Calculated properties

crystal  space group  functional  result  observed
AgHgSBr  P4/mmm  r2SCAN+rVV10  density ρ 6.60 g/cc; energy above the lowest-energy combination of other phases 20 meV/atom; atomization energy per atom 2.45 eV atom⁻¹  AgHgSBr (orthorhombic): density 6.59 g/cm³ (X-ray density)
Li$_{4}$CoO$_{5}$  P6$_{3}$/mmc  r2SCAN+U  volume 8 Å³ per atom  -
ZrNbNi$_{2}$  Pmma  r2SCAN  formation energy -0.3 eV atom⁻¹  -
TlBaO$_{2}$Br  Cmcm  HSE06  formation energy -1.5 eV atom⁻¹  -
Li$_{2}$LaScO$_{4}$  I-4m2  r2SCAN  formation energy -3.0 eV atom⁻¹  -
KMgP  P4/nmm  HSE06  calculated band-gap energy 2.6 eV  -
Cs$_{2}$NiGeBr$_{6}$  P-3m1  r2SCAN  density ρ 4.36 g/cc; energy above the lowest-energy combination of other phases 26 meV/atom; atomization energy per atom 3.02 eV atom⁻¹  -
Ba$_{2}$GeP$_{4}$  I-42d  r2SCAN  formation energy -0.9 eV atom⁻¹  -
Cs2NaAcI6  R-3  r2SCAN+rVV10  net magnetic moment μ 0.0 μB per atom  -
FeO(OH)·2H$_{2}$O  P2$_{1}$  r2SCAN+rVV10  net magnetic moment μ 0.0 μB per atom  -
ScIn$_{2}$I$_{7}$  P1  r2SCAN+rVV10  net magnetic moment μ 0.0 μB per atom  -
GdPdPt  Pnma  r2SCAN  volume 20 Å³ per atom  -